At the DFT-PBEsol level, a (0 1 0)-oriented Al₆As₂PSb₃ surface [Cm] (6.2 Å thick layer) shows a specific surface energy of 0.70 J/m2.

At the DFT-PBEsol level, a (1 0 0)-oriented Al₄ZnCu surface [I422] (12.2 Å thick layer) shows a specific surface energy of 1.21 J/m2.

According to DFT-PBE, a (0001)-oriented MnNb₂ surface [P3̄m1] (5.7 Å thick layer) (remark: doubtful) has a specific surface energy of 2.15 J/m2.

According to DFT-PBE, the (111) surface of PdTe2 [Pa-3] (11.4 Å film) (remark: doubtful: it includes the strain energy of another functional's geometry) has a specific surface energy of 0.43 J/m2.

According to revTPSS, a (1 0 0)-oriented GaIn₂As₂Sb surface [Imm2] (8.6 Å thick layer) (remark: doubtful: it includes the strain energy of another functional's geometry) has a specific surface energy of 0.45 J/m2.

According to DFT-PBE, a (1 1 1)-oriented L12 Pd₃La surface (7.3 Å thick layer) has a specific surface energy of 1.10 J/m2.

According to MACE-MPA-0 (machine-learned potential), a (0 1 0)-oriented Nb₂TaN₃ surface [Amm2] (8.8 Å thick layer) has a specific surface energy of 2.48 J/m2.

According to DFT (LDA), a (1 0 0)-oriented GaIn₂P₂As surface [Imm2] (8.3 Å thick layer) (remark: doubtful: it includes the strain energy of another functional's geometry) has a specific surface energy of 0.79 J/m2.

According to DFT-PBEsol, a (112̄0)-oriented TaTiSi₂ surface [P6̄m2] (4.4 Å thick layer) has a specific surface energy of 2.09 J/m2.

At the DFT-PBEsol level, a (1 0 0)-oriented AlB₂N₃ surface [I4̄m2] (4.1 Å thick layer) shows a specific surface energy of 2.64 J/m2.

According to DFT-PBEsol, a (112̄0)-oriented GaInPAs surface [R3m] (4.1 Å thick layer) (remark: doubtful: it includes the strain energy of another functional's geometry) has a specific surface energy of 0.57 J/m2.

At the DFT-PBE level, a (0 1 0)-oriented GeSiO₄ surface [Cmmm] (6.1 Å thick layer) shows a specific surface energy of 0.70 J/m2.

At the DFT-PBEsol level, a (0001)-oriented ilmenite TiNiO₃ surface [R3̄] (18.1 Å thick layer) (remark: not the ground state) shows a specific surface energy of 1.51 J/m2.

According to PET-OMAD-S (machine-learned potential), a (1 1 0)-oriented LaNaS₂ surface [I4₁/amd] (4.1 Å thick layer) has a specific surface energy of 0.57 J/m2.

At the DFT-PBEsol level, the (110) surface of TiRuNiAl [P4mm] (8.6 Å film) shows a specific surface energy of 2.11 J/m2.

At the rev-vdW-DF2 level, a (112̄0)-oriented HfN surface [P6₃mc] (3.5 Å thick layer) shows a specific surface energy of 1.11 J/m2.